| formula | case | functional | remark | result |
|---|---|---|---|---|
| aqueous-phase silicon–oxygen bond scission by F⁻ in silicon oxynitride modeled as the SiF3-OSi(NH2)3 cluster | explicit solvation by 3 further H2O, 1 mol dm⁻³ etchant, by an associative mechanism | PBE0-D3(BJ)/SMD//B3LYP-D4 | this method missed its lab check | ΔG‡ at 25 °C (maximum rise in G from the reactants or any prior minimum) 45.0 kJ mol⁻¹; lg(k/s⁻¹) per bond from Eyring theory at 25 °C and c(etchant) = 1 mol/L 4.9 |
| reaction of H3PO4 with In(OH)F(H2O)–OIn(OH)2(H2O) (model compound for In2O3) that cleaves the In–O linkage in aqueous solution | 3 additional explicit water molecules, 1 M etchant, alternative to the lowest pathway found, incoming group binds to the metal first | PBE0-D3(BJ)/SMD//B3LYP-D4 | this method missed its lab check; the metal has fewer neighbors than in many solids, so may react far more easily than its film; the metal may hold too few waters; ωB97M-V's barriers on metals are below measured ones; forms with a further bridge, which can be much lower, were left out | ΔG‡ at 25 °C (maximum rise in G from the reactants or any prior minimum) 46.6 kJ mol⁻¹ |
| the aqueous cleavage of the Si-Ge bond of SiH2(GeH3)-GeH3 (a cluster model of SiGe) by H3PO4 | 3 further explicit waters, etchant at 1 mol/L, direct path with no adduct | ωB97M-V/C-PCM//B3LYP-D4 | this method missed its lab check; ωB97M-V's barriers for Ge and SiGe are far above those from measured etch rates | ΔG‡ at 25 °C (maximum rise in G from the reactants or any prior minimum) 119.5 kJ mol⁻¹; lg(k/s⁻¹) per bond from Eyring theory at 25 °C and c(etchant) = 1 mol/L -8.1 |
| Si-Br bond breaking in SiH3-Br (etchant: HF, solvent: water) | explicit solvation by 3 further H2O, 1 mol dm⁻³ etchant, by an associative mechanism | PBE0-D3(BJ)/SMD//B3LYP-D4 | this method missed its lab check | ΔG‡ at 25 °C (maximum rise in G from the reactants or any prior minimum) 25.8 kJ mol⁻¹; lg(k/s⁻¹) per bond from Eyring theory at 25 °C and c(etchant) = 1 mol/L 8.3 |
| Ge-Cl bond breaking in Ge(OH)3-Cl (etchant: H3PO4, solvent: water) | explicit solvation by 3 further H2O, 1 mol dm⁻³ etchant, by an associative mechanism | PBE0-D3(BJ)/SMD//B3LYP-D4 | this method missed its lab check | ΔG‡ at 25 °C (maximum rise in G from the reactants or any prior minimum) 24.9 kJ mol⁻¹; lg(k/s⁻¹) per bond from Eyring theory at 25 °C and c(etchant) = 1 mol/L 8.4 |
| reaction of the OH⁻ anion with Si(OH)2F–OSi(OH)3 (model compound for SiO2) that cleaves the Si–O linkage in water | 1 further explicit water, etchant at 1 mol/L, an alternative to the lowest path found, associative path | ωB97M-V/C-PCM//B3LYP-D4 | this method missed its lab check; with so few waters the separated reactants lie too high, so the etchant seems too reactive | ΔG‡ at 25 °C (maximum rise in G from the reactants or any prior minimum) 53.7 kJ mol⁻¹ |
| the aqueous cleavage of the Si-O bond of Si(OSiH3)2(CH3)-OSiH3 (a cluster model of a low-k organosilicate) by H3PO4 | 3 further explicit waters, etchant at 1 mol/L, an alternative to the lowest path found, direct path with no adduct | PBE0-D3(BJ)/SMD//B3LYP-D4 | this method missed its lab check | ΔG‡ at 25 °C (maximum rise in G from the reactants or any prior minimum) 95.7 kJ mol⁻¹ |
| water-induced Si-C bond scission in the Si(OH)3-CH2SiH3 cluster model of SiC or SiCO in aqueous solution | 2 further explicit waters, in pure water, a second alternative to the lowest path found, dissociative path | r2SCAN-D4/SMD//B3LYP-D4 | this method missed its lab check | ΔG‡ at 25 °C (maximum rise in G from the reactants or any prior minimum) 182.8 kJ mol⁻¹ |
| the aqueous cleavage of the Si-Cl bond of SiCl3-Cl by water (helped by HF) | 3 further explicit waters, etchant at 1 mol/L, an alternative to the lowest path found, associative path | ωB97M-V/C-PCM//B3LYP-D4 | this method missed its lab check | ΔG‡ at 25 °C (maximum rise in G from the reactants or any prior minimum) 60.2 kJ mol⁻¹ |
| aqueous oxidation of the Si-Si bond of SiH2-SiH2 in the ring SiH2(SiH2)3 (a cluster model of amorphous silicon) by H2O2 | single-step oxidation in 1 M etchant, 3 extra water molecules treated explicitly | LC-ωPBE-D3(BJ)/SMD//B3LYP-D4 | this method missed its lab check | ΔG‡ at 25 °C (maximum rise in G from the reactants or any prior minimum) 137.2 kJ mol⁻¹; lg(k/s⁻¹) per bond from Eyring theory at 25 °C and c(etchant) = 1 mol/L -11.2 |
| reaction of OH⁻ with the cyclic SiF2O(SiH2O)2 cluster in water (strained SiO2 model, breaking the Si–O bond of SiF2-O) | explicit solvation by 3 further H2O, 1 mol dm⁻³ etchant, by an associative mechanism | ωB97M-V/C-PCM//B3LYP-D4 | this method missed its lab check | ΔG‡ at 25 °C (maximum rise in G from the reactants or any prior minimum) 29.7 kJ mol⁻¹; lg(k/s⁻¹) per bond from Eyring theory at 25 °C and c(etchant) = 1 mol/L 7.6 |
| the aqueous cleavage of the Si-Si bond of Si(SiH3)(SnH3)(OH)-SiH3 (a cluster model of SiGeSn) by HF2⁻ | 3 further explicit waters, etchant at 1 mol/L, an alternative to the lowest path found, associative path | r2SCAN-D4/SMD//B3LYP-D4 | this method missed its lab check; rough, as a constrained structure stands in for a saddle | ΔG‡ at 25 °C (maximum rise in G from the reactants or any prior minimum) 89.8 kJ mol⁻¹ |
| reaction in which Cl2 oxidizes the Si-Si bond of the silicon model cluster Si(SiH3)F2-SiH3 in water | extra explicit H2O: 3, etchant: 1 M, path: alternative to the lowest found, mechanism: one-step oxidation | ωB97M-V/SMD//B3LYP-D4 | this method missed its lab check | ΔG‡ at 25 °C (maximum rise in G from the reactants or any prior minimum) 70.2 kJ mol⁻¹ |
| attack by H2O2, with retention of its O–O bond, that ruptures the Sc–O bond of a Sc(OH)2(H2O)-OSc(OH)2(H2O) cluster representing Sc2O3 in aqueous medium | pathway with the entering group first bound to the metal, at 1 M etchant with 3 more explicit waters | LC-ωPBE-D3(BJ)/SMD//B3LYP-D4 | this method missed its lab check; the metal has fewer neighbors than in many solids, so may react far more easily than its film; the metal may hold too few waters; ωB97M-V's barriers on metals are below measured ones; forms with a further bridge, which can be much lower, were left out | ΔG‡ at 25 °C (maximum rise in G from the reactants or any prior minimum) 43.2 kJ mol⁻¹; lg(k/s⁻¹) per bond from Eyring theory at 25 °C and c(etchant) = 1 mol/L 5.2 |
| the aqueous cleavage of the Si-O bond of Si(OH)3-OGe(OH)3 (a cluster model of SiGe's oxide) by H3PO4 | 3 further explicit waters, etchant at 1 mol/L, associative path | r2SCAN-D4/SMD//B3LYP-D4 | this method missed its lab check | ΔG‡ at 25 °C (maximum rise in G from the reactants or any prior minimum) 54.6 kJ mol⁻¹; lg(k/s⁻¹) per bond from Eyring theory at 25 °C and c(etchant) = 1 mol/L 3.2 |
| Si-O bond-breaking reaction in wet etching of As-doped oxide (modeled as a Si(OH)3-OAs(OH)2 cluster) by aqueous HF2⁻ | explicit solvation by 3 further H2O, 1 mol dm⁻³ etchant, by an associative mechanism | ωB97M-V/C-PCM//B3LYP-D4 | this method missed its lab check | ΔG‡ at 25 °C (maximum rise in G from the reactants or any prior minimum) 45.9 kJ mol⁻¹; lg(k/s⁻¹) per bond from Eyring theory at 25 °C and c(etchant) = 1 mol/L 4.8 |
| HF2⁻-induced splitting of the Si–N bond of the water-solvated silicon nitride cluster Si(NH2)2F-NHSiH3 | microsolvated by 4 extra waters, 1 mol/L etchant, associative route, not the most favorable path found | ωB97M-V/SMD//B3LYP-D4 | this method missed its lab check; ωB97M-V's Si-N barriers are far below those from measured etch rates | ΔG‡ at 25 °C (maximum rise in G from the reactants or any prior minimum) 56.9 kJ mol⁻¹ |
| acid hydrolysis of the B-O bond in BF2-OSi(OH)3 (a borosilicate glass cluster model) with H3O⁺ in aqueous solution | microsolvated by 3 extra waters, 1 mol/L etchant, associative route, not the most favorable path found | PBE0-D3(BJ)/SMD//B3LYP-D4 | this method missed its lab check; probably too high, as the hydronium must stay beside the bond | ΔG‡ at 25 °C (maximum rise in G from the reactants or any prior minimum) 51.8 kJ mol⁻¹ |
| wet-etch step in which F⁻(aq) cleaves the Si-Si bond of Si(GeH3)(SiH3)(OH)-SiH3 (cluster model of SiGe) | explicit solvation by 3 further H2O, 1 mol dm⁻³ etchant, by an associative mechanism | ωB97M-V/SMD//B3LYP-D4 | this method missed its lab check | ΔG‡ at 25 °C (maximum rise in G from the reactants or any prior minimum) 64.5 kJ mol⁻¹; lg(k/s⁻¹) per bond from Eyring theory at 25 °C and c(etchant) = 1 mol/L 1.5; Eyring log(k2/M⁻¹ s⁻¹) per bond at 25 °C and infinite dilution 1.5 |
| reaction of H3O⁺(aq) with the GaP model cluster Ga(OH)2(H2O)-PH2 that hydrolyzes the Ga–P bond | 6 additional explicit water molecules, 1 M etchant, hydrolysis | LC-ωPBE-D3(BJ)/SMD//B3LYP-D4 | this method missed its lab check; the metal has fewer neighbors than in many solids, so may react far more easily than its film; the metal may hold too few waters; ωB97M-V's barriers on metals are below measured ones | ΔG‡ at 25 °C (maximum rise in G from the reactants or any prior minimum) 58.0 kJ mol⁻¹; lg(k/s⁻¹) per bond from Eyring theory at 25 °C and c(etchant) = 1 mol/L 2.6 |
| aqueous cleavage of the Si-O bond of Si(CH3)3-OSi(CH3)2(OSi(CH3)3) by OH⁻ | explicit solvation by 3 further H2O, 1 mol dm⁻³ etchant, by an associative mechanism | ωB97M-V/SMD//B3LYP-D4 | this method missed its lab check | ΔG‡ at 25 °C (maximum rise in G from the reactants or any prior minimum) 83.6 kJ mol⁻¹; lg(k/s⁻¹) per bond from Eyring theory at 25 °C and c(etchant) = 1 mol/L -1.9; Eyring log(k2/M⁻¹ s⁻¹) per bond at 25 °C and infinite dilution -1.9 |
| ClO⁻-mediated Si–H bond oxidation of the Si model cluster Si(SiH3)3–H in water | extra explicit H2O: 3, etchant: 1 M, path: alternative to the lowest found, mechanism: one-step oxidation | ωB97M-V/C-PCM//B3LYP-D4 | this method missed its lab check | ΔG‡ at 25 °C (maximum rise in G from the reactants or any prior minimum) 98.0 kJ mol⁻¹ |
| the aqueous cleavage of the Si-O bond of Si(OSiH3)F2-OSiH3 (a cluster model of SiO2) by F⁻ with NH4⁺ | 3 further explicit waters, etchant at 1 mol/L, its parts already together, associative path | LC-ωPBE-D3(BJ)/SMD//B3LYP-D4 | this method missed its lab check | ΔG‡ at 25 °C (maximum rise in G from the reactants or any prior minimum) 43.3 kJ mol⁻¹; log10 of the pseudo-first-order Eyring rate constant per bond in s⁻¹ at 25 °C and 1 mol/L preassociated etchant 5.2 |
| aqueous-phase Ge-O bond scission by H3PO4 in the SiGe oxide model cluster Ge(OH)2F-OSiH3 | microsolvated by 3 extra waters, 1 mol/L etchant, associative route, not the most favorable path found | ωB97M-V/SMD//B3LYP-D4 | this method missed its lab check | ΔG‡ at 25 °C (maximum rise in G from the reactants or any prior minimum) 50.5 kJ mol⁻¹ |
| the aqueous cleavage of the Ge-Si bond of GeH(SiH3)2-SiH3 (a cluster model of SiGe) by HF | 3 further explicit waters, etchant at 1 mol/L, direct path with no adduct | ωB97M-V/SMD//B3LYP-D4 | this method missed its lab check; ωB97M-V's barriers for Ge and SiGe are far above those from measured etch rates | ΔG‡ at 25 °C (maximum rise in G from the reactants or any prior minimum) 187.2 kJ mol⁻¹; lg(k/s⁻¹) per bond from Eyring theory at 25 °C and c(etchant) = 1 mol/L -20.0; Eyring log(k2/M⁻¹ s⁻¹) per bond at 25 °C and infinite dilution -20.0 |
| aqueous reaction of HCl with [In(OH)3-NH2]⁻, a cluster representing InN in base, to break the In-N bond | 3 additional explicit water molecules, 1 M preassociated etchant, incoming ligand binds to the metal first | LC-ωPBE-D3(BJ)/SMD//B3LYP-D4 | this method missed its lab check; the metal has fewer neighbors than in many solids, so may react far more easily than its film; the metal may hold too few waters; ωB97M-V's barriers on metals are below measured ones | ΔG‡ at 25 °C (maximum rise in G from the reactants or any prior minimum) 38.0 kJ mol⁻¹; log10 of the pseudo-first-order Eyring rate constant per bond in s⁻¹ at 25 °C and 1 mol/L preassociated etchant 6.1 |
| Si–O bond cleavage in Si(OH)3-OGa(OH)2(H2O) (gallium silicate cluster model) by HF with H3O⁺ in aqueous solution | 3 more waters included explicitly, 1 mol dm⁻³ etchant with its components already associated, proceeds associatively | PBE0-D3(BJ)/SMD//B3LYP-D4 | this method missed its lab check; the metal has fewer neighbors than in many solids, so may react far more easily than its film; the metal may hold too few waters; forms with a further bridge, which can be much lower, were left out | ΔG‡ at 25 °C (maximum rise in G from the reactants or any prior minimum) 58.8 kJ mol⁻¹; log10 of the pseudo-first-order Eyring rate constant per bond in s⁻¹ at 25 °C and 1 mol/L preassociated etchant 2.5 |
| H3PO4-induced splitting of the Si–N bond in a water-solvated silicon nitride cluster (Si(NH2)3-NH2) | microsolvated by 3 extra waters, 1 mol/L etchant, associative route, not the most favorable path found | DLPNO-CCSD(T)/CBS//B3LYP-D4 plus ωB97M-V/SMD solvation | this method missed its lab check; ωB97M-V's Si-N barriers are far below those from measured etch rates | ΔG‡ at 25 °C (maximum rise in G from the reactants or any prior minimum) 47.8 kJ mol⁻¹ |
| reaction of the OH⁻ anion with In(OH)2(H2O)–AsH2 (model compound for InAs) that cleaves the In–As linkage in water | 3 additional explicit water molecules, 1 M etchant, hydrolysis | DLPNO-CCSD(T)/CBS//B3LYP-D4 plus ωB97M-V/SMD solvation | this method missed its lab check; the metal has fewer neighbors than in many solids, so may react far more easily than its film; the metal may hold too few waters; ωB97M-V's barriers on metals are below measured ones | ΔG‡ at 25 °C (maximum rise in G from the reactants or any prior minimum) 113.6 kJ mol⁻¹; lg(k/s⁻¹) per bond from Eyring theory at 25 °C and c(etchant) = 1 mol/L -7.1 |
| reaction of NH3 with Si(OH)2F–OSiH3 (model compound for SiO2) that cleaves the Si–O linkage in aqueous solution | explicit solvation by 3 further H2O, 1 mol dm⁻³ etchant, by an associative mechanism | DLPNO-CCSD(T)/CBS//B3LYP-D4 plus ωB97M-V/SMD solvation | this method missed its lab check | ΔG‡ at 25 °C (maximum rise in G from the reactants or any prior minimum) 110.3 kJ mol⁻¹; lg(k/s⁻¹) per bond from Eyring theory at 25 °C and c(etchant) = 1 mol/L -6.5 |
| wet-etch step in which HF in water breaks the Si-C bond of the SiC or SiCO model cluster Si(OH)3-CH(SiH3)2 | explicit solvation by 3 further H2O, 1 mol dm⁻³ etchant, by an associative mechanism | r2SCAN-D4/SMD//B3LYP-D4 | this method missed its lab check | ΔG‡ at 25 °C (maximum rise in G from the reactants or any prior minimum) 121.8 kJ mol⁻¹; lg(k/s⁻¹) per bond from Eyring theory at 25 °C and c(etchant) = 1 mol/L -8.5 |
| aqueous cleavage of the Si-O bond of Si(OH)2-O in the ring Si(OH)2O(Si(OH)2O)2 (a cluster model of strained SiO2) by H3PO4 | explicit solvation by 3 further H2O, 1 mol dm⁻³ etchant, by an associative mechanism | ωB97M-V/C-PCM//B3LYP-D4 | this method missed its lab check | ΔG‡ at 25 °C (maximum rise in G from the reactants or any prior minimum) 75.7 kJ mol⁻¹; lg(k/s⁻¹) per bond from Eyring theory at 25 °C and c(etchant) = 1 mol/L -0.5 |